| Crystal | Space group | Theory | Result | observed |
|---|---|---|---|---|
| rhombohedral In3Al2P2Sb3 | R3m, no. 160 | PBEsol | VRH shear modulus G 23.58 GPa; isotropic Young's modulus in the Voigt–Reuss–Hill (VRH) scheme 61.36 GPa; elastic stiffness c11 82.06 GPa; elastic stiffness c12 35.70 GPa; elastic stiffness c13 30.62 GPa; elastic stiffness c33 106.6 GPa | - |
| In3GaAl2Sb6 | P3m1 | PET-MAD-S 1.6+D3(BJ) (machine-learned potential) | VRH shear modulus G 23.81 GPa; isotropic Young's modulus in the Voigt–Reuss–Hill (VRH) scheme 61.30 GPa; elastic stiffness c11 82.86 GPa; elastic stiffness c12 34.23 GPa; elastic stiffness c13 24.99 GPa; elastic stiffness c33 98.19 GPa | - |
| monoclinic InBiTe2 | C2/m, no. 12 | HSE06 | VRH shear modulus G 9.32 GPa; isotropic Young's modulus in the Voigt–Reuss–Hill (VRH) scheme 25.23 GPa; frequency of the highest optical mode at Γ in the computed cell 163.7 cm-1; Poisson's ratio ν_H in the Hill approximation 0.354; longitudinal sound velocity v_l (polycrystalline) 2.551 km/s; polycrystalline transverse sound velocity 1.211 km/s | - |
| TaNb2Si3C6 | P3m1 | PET-MAD-S 1.6 (machine-learned potential) | VRH shear modulus G 105.8 GPa; isotropic Young's modulus in the Voigt–Reuss–Hill (VRH) scheme 270.5 GPa; elastic stiffness c11 365.7 GPa; elastic stiffness c12 97.21 GPa; elastic stiffness c13 122.7 GPa; elastic stiffness c33 422.3 GPa | - |
| monoclinic ZnC4H4Se2S2 | C2, no. 5 | PET-MAD-S 1.6 (machine-learned potential) | VRH shear modulus G 9.95 GPa; isotropic Young's modulus in the Voigt–Reuss–Hill (VRH) scheme 25.00 GPa; frequency of the highest optical mode at Γ in the computed cell 3052 cm-1; energy of mixing ΔE_mix (reference states: ZnC4H4S4 and ZnC4H4Se4, both in space group C2) 2.9 meV per atom; Poisson's ratio ν_H in the Hill approximation 0.257; longitudinal sound velocity v_l (polycrystalline) 3.542 km/s | - |
| tetragonal Pt5SiP | P4/mmm, no. 123 | MACE-MPA-0 (machine-learned potential) | VRH shear modulus G 48.01 GPa; isotropic Young's modulus in the Voigt–Reuss–Hill (VRH) scheme 134.7 GPa; elastic stiffness c11 277.8 GPa; elastic stiffness c12 224.0 GPa; elastic stiffness c13 182.3 GPa; elastic stiffness c33 339.4 GPa | - |
| MgPb2SnSe2S2 | P2/m | PBEsol | VRH shear modulus G 30.13 GPa; isotropic Young's modulus in the Voigt–Reuss–Hill (VRH) scheme 77.27 GPa; frequency of the highest optical mode at Γ in the computed cell 221.6 cm-1; Poisson's ratio ν_H in the Hill approximation 0.282; longitudinal sound velocity v_l (polycrystalline) 3.887 km/s; polycrystalline transverse sound velocity 2.141 km/s | - |
| orthorhombic Sn3SiO8 | Cmmm, no. 65 | PBEsol | VRH shear modulus G 106.1 GPa; isotropic Young's modulus in the Voigt–Reuss–Hill (VRH) scheme 272.9 GPa; Poisson's ratio ν_H in the Hill approximation 0.285; longitudinal sound velocity v_l (polycrystalline) 7.413 km/s; polycrystalline transverse sound velocity 4.062 km/s; θ_D^el 605.9 K | - |
| Ba3PCl3 | Pm-3m | PET-OMat-S (machine-learned potential) | VRH shear modulus G 18.58 GPa; isotropic Young's modulus in the Voigt–Reuss–Hill (VRH) scheme 45.97 GPa; elastic stiffness c11 70.03 GPa; elastic stiffness c12 8.66 GPa; elastic stiffness c44 13.12 GPa; Poisson's ratio ν_H in the Hill approximation 0.237 | - |
| tetragonal AgAlTe2 (silver aluminium telluride) | I-42d, no. 122 | PET-OMAD-S (machine-learned potential) | VRH shear modulus G 16.34 GPa; isotropic Young's modulus in the Voigt–Reuss–Hill (VRH) scheme 43.96 GPa; elastic stiffness c11 62.80 GPa; elastic stiffness c12 40.75 GPa; elastic stiffness c13 40.59 GPa; elastic stiffness c33 58.30 GPa | - |
| tetragonal AlN (aluminum nitride) | P42/mnm, no. 136 | PBEsol | VRH shear modulus G 96.45 GPa; isotropic Young's modulus in the Voigt–Reuss–Hill (VRH) scheme 247.5 GPa; energy relative to wurtzite 38.81 meV per atom; Poisson's ratio ν_H in the Hill approximation 0.283; Vickers hardness (empirical model) 14.56 GPa | AlN (P63mc): shear modulus = 131 GPa, Poisson's ratio = 0.237 (ceramic, sintered, 4-6 um grains, 1-2% voids); AlN (hexagonal, P63mc): Knoop hardness = 1230 kgf/mm² (load 1 kgf); AlN (wurtzite, P63mc): Young's modulus = 300 GPa (ceramic) |
| cubic ZrAuIn | F-43m, no. 216 | PBEsol | VRH shear modulus G 54.73 GPa; isotropic Young's modulus in the Voigt–Reuss–Hill (VRH) scheme 142.6 GPa; elastic stiffness c11 180.0 GPa; elastic stiffness c12 91.19 GPa; elastic stiffness c44 62.92 GPa | - |